| Crystal | Symmetry | Theory | Density [g/cm³] | Energy above competing phases [meV/atom] | States at Fermi level [per eV per atom] |
|---|---|---|---|---|---|
| PtCuAl2 | #225 | r2SCAN meta-GGA | 9.46 | 75 | 0.21 |